Simulation summary

| Crystal | Symmetry | Case | measured | Method | Remark | E_surf [J/m2] |
|---|---|---|---|---|---|---|
| alpha-Ga(001) slab | - | film 9.3 angstroms in thickness | Ga (Cmce): mean surface energy 0.77 J/m² (293 K) | CHGNet 0.3.0 (machine-learned potential) | - | 0.27 |
| NiSi2 | Fm-3m | (111) surface, 9.3 Å film | - | PBE | doubtful: it includes the strain energy of another functional's geometry | 1.02 |
| alpha-LiAlO2 | R-3m | (11-20) surface, 5.7 Å film | - | PBE | - | 1.85 |
| GeSi2N4(010) slab | P21/m | film 7.5 angstroms in thickness | - | LDA | doubtful: it includes the strain energy of another functional's geometry | 2.84 |
| galena (PbS) | Fm-3m | (001) surface, 5.9 Å film | - | PBEsol | - | 0.18 |
| LiVO2(11-20) slab | R-3m | film 8.3 angstroms in thickness | - | PW91 | doubtful: it includes the strain energy of another functional's geometry | 0.98 |
| Ca2WN2(010) slab | C2/m | film 7.8 angstroms in thickness | - | PBE | - | 0.78 |
| Li5Mg | P-6m2 | (11-20) surface, 6.1 Å film | - | PET-OMAD-S (machine-learned potential) | - | 0.51 |
| InGa2N3 | Cm | (010) surface, 10.0 Å film | - | PBE+D3(BJ) | doubtful: it includes the strain energy of another functional's geometry | 1.77 |
| C16 Zr2Ni | I4/mcm | (101) surface, 8.2 Å film | - | PET-OMAD-S (machine-learned potential) | - | 1.81 |
| CoCu(11-20) slab | P-6m2 | film 3.7 angstroms in thickness | - | PBEsol | - | 2.31 |
| NiAs2 | C2/c | (001) surface, 13.1 Å film | - | PBE | doubtful: it includes the strain energy of another functional's geometry | 1.03 |